First-principles data

- HgInTeI [P3m1]: rVV10 lowest zone-centre optic mode frequency (negative when imaginary) 21.86 1/cm
- Sn4SiCGe4 [P1]: r²SCAN distance from Ge to its farthest first-shell neighbor 2.665 Å
- TiPt3Cu2 [Cmmm]: HSE lowest zone-centre optic mode frequency (negative when imaginary) 88.18 1/cm
- C₁₆H₂₂Br₆F₂N₂Si [P-1]: rVV10 (remark: without LO-TO splitting) maximum zone-center phonon frequency (no LO-TO splitting) 3168 1/cm
- Fe₄As₃PSe₄ [P-1], P-1 configuration, 50% heteroatomic pairs: r²SCAN formation energy from the elements -0.2 eV per atom
- VTaS₄ [P2/c]: HISS (remark: doubtful: a missing or small moment may come from starting with too little spin, or none) calculated bandgap 0.0 eV
- Ga₅NPAs₃ [Imm2]: HSE calculated bandgap 0.9 eV
- ReHfSe₄ [Cmmm]: GGA-PBEsol magnetic moment 0.2 Bohr magnetons per atom
- P [R-3m], under uniaxial strain of +1.2% in the [0001] direction: HSE06+D3 calculated minimum vertical band gap 4.135 eV, E(ε) − E(0) 0.064 meV/atom, applied uniaxial stress (σ > 0 for tension) 0.100 GPa [experiment: unstrained P (A17, Cmce): band gap = 0.3 eV]
- InCu₅Sn₂ [Pmm2]: r²SCAN N(E) within ~0.2 eV of EF 0.279 states/eV per atom
- Ni₂CuIn₅ [Imm2]: HSE formation energy from the elements 0.0 eV per atom
- HgZnSn₂Sb₄ [Fmm2]: r²SCAN relative energy vs. I-4 ordering 5.128 meV/atom
- BeNaAgSiSe4 [I-4], I-4 order with 100% unlike pairs: HSE12s calculated bandgap 2.8 eV
- Sr₃Mg₂Ag₂Bi₄ [P-3m1], (0001) in-plane biaxial strain of +2.4%: SCAN0 calculated minimum vertical band gap 0.556 eV
- Ba₄ZnAg₂Al [C2]: MACE-MPA-0 (machine-learned potential) polycrystalline transverse sound velocity 1.335 km s⁻¹, elastic-constant Debye temperature TD 133.4 K
- C₆H₆BrN [P2₁/m]: r²SCAN+D3(BJ) distance from N to its farthest first-shell neighbor 1.339 Å